Formula	Space group	Case	Method	Remark	Result
CaScTaIr2	I-4m2	-	PBEsol	-	V/N 20.5 Å^3/atom
Sn2Si3C2Ge3	I-4m2	-	r²SCAN+SOC	doubtful: the average over energy may be far from the value at the Fermi level itself, and can even change the other way	electronic density of states near the Fermi level (within about 0.4 eV) 0.093 states/eV per atom
gamma-Ti₃O₅	C2/c, #15	Bi substitutional on Ti (BiTi) (site 1 of 2), on 1 of 12 sublattice sites	r²SCAN	-	electronic density of states near the Fermi level (within about 0.4 eV) 0.458 states/eV per atom
Sc₂AsSe	P4/mmm, #123	neutral Se on the Sc site (SeSc) (next to 4 As and 2 Se), 32 atoms per supercell	HSE06	-	electronic density of states near the Fermi level (within about 0.4 eV) 0.319 states/eV per atom
ZnMg₅S₅Se	R3, #146	-	SOGGA11-X	-	computed band gap 5.98 eV
SnIrMnTi	F4̄3m, #216	-	r²SCAN	-	E_form -0.39 eV per atom
YAP (AlYO₃)	-	Mo substitutional on Al (MoAl), on 1 of 8 sublattice sites	HSE06	doubtful: differences from other cells or methods may come from unequal k-meshes, smearings or other settings	maximum spin magnetic moment on a single atom 1.808 μB
Tl3OAt	P63/mmc	(11-20) surface, 10.8 Å film	EV93	-	VBM depth below vacuum 4.30 eV